We ran r2SCAN meta-GGA on the (001) surface plane of Pd9SbTi2 (P4/mmm, no. 123) and found that its E_surf is 1.25 J/m^2. When AlMg3Pt4 (P4/mmm, no. 123) is calculated with r2SCAN meta-GGA, the ΔEf is -0.97 eV atom⁻¹. We ran r2SCAN+rVV10 on the (103) surface plane of As2OY4 (I4/mmm, no. 139) and found that its E_surf is 0.98 J/m^2. We ran HSE06 hybrid DFT on tristrontium tungstate (Sr3WO6) (P21/c, no. 14) and found that its theoretical minimum direct energy gap is 4.79 eV, its theoretical band gap with SOC is 4.56 eV, its mass density is 6.13 g cm⁻³ and its energy relative to competing phases is -35 meV per atom. When In2O6Sr3 (I4/mmm, no. 139) is calculated with HSE06 hybrid DFT, the net spin moment is 0.00 μB per atom. When Bi3InO6 (R-3, no. 148) is calculated with r2SCANh, the V/N is 16.5 Å^3/atom. When Be7Mg8SnTe16 (I-4, no. 82) is calculated with HSEsol, the ΔEf is -0.66 eV atom⁻¹. When neutral Va_O in double perovskite La2O6RhZn (O-rich limit) is calculated with r2SCAN meta-GGA, the E_f is 2.93 eV.